| compound | symmetry | theory | remark | formation enthalpy [eV per atom] | observed |
|---|---|---|---|---|---|
| CdAgCu | I4mm, no. 107 | SOGGA | - | 0.02 | - |
| Y₂SeO₅ | Aem2, no. 39 | HSE06+D3(BJ) | - | -2.73 | - |
| CsTaAs2 | I-42d | GGA-PBEsol | - | -0.16 | - |
| SrSbAs | Cmcm, no. 63 | GGA-PBEsol | - | -0.76 | - |
| ScPdAs | F-43m, no. 216 | MS2 | - | -1.04 | - |
| Rh2PdGa | I4/mmm | optB88-vdW | doubtful: it includes the strain energy of another functional's geometry | -0.22 | - |
| Zr3VN2 | Amm2 | GGA-PBEsol | - | -1.23 | - |
| Pb₄Se₃Te | Cmmm, no. 65 | LDA | - | -0.47 | - |
| CaPdCuGa₂ | I-4m2, no. 119 | LDA | doubtful: it relaxed to a cell whose proportions differ from the given one's by over 8% | -0.53 | - |
| In8P4As3Sb | P3m1 | HSE | - | -0.30 | - |
| Ag₃Cd₂BiO₆ | C2/m, no. 12 | LDA | - | -0.73 | - |
| NaZrS₂ | R-3m, no. 166 | r2SCAN+SOC | - | -1.77 | - |
| TaZrMo₂P₄ | Amm2, no. 38 | BEEF-vdW | - | -0.82 | - |
| Cu₃NCl₂I | Pm, no. 6 | r²SCAN | - | -0.13 | - |
| Ti₂S₂SeTe | P3m1, no. 156 | RPA@r2SCAN | - | -1.23 | - |
| Ir₂GaAl | P4/mmm, no. 123 | LDA | - | -0.65 | - |
| CaRhAlSi2 | I-4m2 | LDA | doubtful: it includes the strain energy of another functional's geometry | -0.74 | - |
| RhBiS | P213 | r²SCAN | - | -0.49 | - |
| Rb₂NaRhI₆ | P-3m1, no. 164 | GGA-PBEsol | - | -1.12 | - |
| CdZn2Te3 | Cmc21 | GGA-PBEsol | - | -0.38 | - |
| Rh₃PtGa₂ | P2/m, no. 10 | r²SCAN | - | -0.50 | - |
| SrO2 | Pa-3 | LDA | - | -2.16 | SrO2 (I4/mmm): formation enthalpy -153.6 kcal/mol, or -2.22 eV/atom (298 K) |
| Ag₂MgI₄ | P-42m, no. 111 | r²SCAN | - | -0.82 | - |
| Hf2GaAl | Fm-3m | MACE-MPA-0 (machine-learned potential) | - | -0.25 | - |
| Ca₃HfZr₂Bi₆ | C2/m, no. 12 | r²SCAN | - | -0.70 | - |
| CsRbLi₃I₅ | Cm, no. 8 | LDA | doubtful: it includes the strain energy of another functional's geometry | -1.63 | - |
| Pb3ZnS4 | P4/mmm | GGA-PBEsol | - | -0.47 | - |
| CoNiGeSi | Pmn2₁, no. 31 | GGA-PBEsol | - | -0.48 | - |
| Ta₄Au | I4/m, no. 87 | HSE | - | -0.04 | - |
| RuCuAl₆ | Cmmm, no. 65 | HSE | doubtful: it includes the strain energy of another functional's geometry | -0.26 | - |
| Ga₅PN₃Sb | Imm2, no. 44 | HSE | - | -0.13 | - |
| NbTi3N4 | Pmmm | r2SCAN+SOC | - | -1.74 | - |